Simulation summary

Q: What does rev-vdW-DF2 give for the reaction Ir(EtCp)(cod)* → Ir(cyclo[C(CHCH3)CHCHCHCH])(cod)* + H* on Ir(111) precovered with 3.7 CO per nm² (1.61 nm² cell, cod: 1,5-cyclooctadiene) (remark: this method missed its lab check on clean surfaces' barriers)?
A: The intrinsic activation energy of the surface step, from the adsorbed reactant is 0.60 eV.

Task: estimate the optB88-vdW//rev-vdW-DF2 result for HCOOH* → HCO* + OH* over Ru(0001) precovered with 1,3-cyclohexadiene at 1.3 nm⁻² (1.59 nm² cell, chd: 1,3-cyclohexadiene) (remark: the same calculation in rev-vdW-DF2 missed its lab check on clean surfaces' barriers; the search may have missed a lower arrangement of the layer).
Answer: intrinsic activation energy of the surface step, from the adsorbed reactant 0.15 eV

Task: estimate the r²SCAN+rVV10//rev-vdW-DF2 result for the reaction CO2* → CO* + O* on Al/Cu-terminated η2-CuAl(001) (axes b < c < a) (remark: the same calculation in rev-vdW-DF2 missed its lab check).
Answer: intrinsic activation energy of the surface step, from the adsorbed reactant 1.00 eV and apparent activation energy relative to the gas-phase reactant -0.64 eV

Task: estimate the optB88-vdW//rev-vdW-DF2 result for SiCl$_2$F$_2$(ads) → SiCl$_2$F(ads) + F(ads) on NiSi(010) (Ni/Si termination, b < a < c) (remark: the same calculation in rev-vdW-DF2 missed its lab check; the path may rise further; only an estimate, as no saddle converged).
Answer: intrinsic activation energy of the surface step, from the adsorbed reactant 0.83 eV and apparent activation energy relative to the gas-phase reactant 0.42 eV